Calculated properties

* Lu₂InGaSe₆ (space group P3̄m1): optB88-vdW (remark: doubtful: the cell isn't fully relaxed) calculated E_gap 0.00 eV
* In2Si2O7 (space group C2/m): GGA-PBEsol ΔH_f -2.35 eV atom⁻¹
* Pb₂SnGe (space group P4̄m2): GGA-PBEsol average DOS within approximately ±0.2 eV of the Fermi level 0.203 states/eV per atom, mean carrier speed at the Fermi energy 6.899 10⁵ m/s, Hill-averaged shear modulus G_H 16.01 GPa, E_Hill 42.10 GPa, C11 62.36 GPa, C12 20.67 GPa
* Pb₂HfTiO₆ (space group R3m), +1% equibiaxial strain in (112̄0): GGA-PBEsol calculated smallest valence-to-conduction band gap at the same k-point 2.698 eV
* NbS2Br2, sheet: r²SCAN VBM depth below vacuum 5.90 eV
* Ge3Si (space group P-4m2), -3% biaxial strain in the (100) plane: PET-MAD-S 1.6 (machine-learned potential) cell volume per atom 21.2 Å³/atom
* GaAl₂ (space group P3̄m1): GGA-PBE average DOS within approximately ±0.2 eV of the Fermi level 0.387 states/eV per atom, mean carrier speed at the Fermi energy 14.38 10⁵ m/s
* Ti₂ZrMoC₄ (space group C2/m), +2.25% equibiaxial strain in (001): r²SCAN a-axis length 10.61 Å, lattice parameter b 3.206 Å, c 5.375 Å, density 6.112 g cm⁻³, ⟨d_NN⟩ 2.181 Å, smallest first-neighbour distance of carbon 2.146 Å
* In₃AsSb₂ (space group Cm), atomic ordering with Cm symmetry: SevenNet-l3i5 (machine-learned potential) cell volume per atom 34.2 Å³/atom
* NaCl-type lithium hydride, -1% equibiaxial strain in (001): rev-vdW-DF2 strain energy 0.705 meV per atom, mean in-plane stress σ_∥ (positive = tensile) -0.967 GPa
* Cd2SeS (space group P-4m2): GW (G₀W₀@LDA) calculated E_gap 1.32 eV
* Mo₃Ru₆Co (space group P3m1), -0.75% equibiaxial strain in (0001): GGA-PBEsol magnetic moment per atom 0.13 Bohr magnetons per atom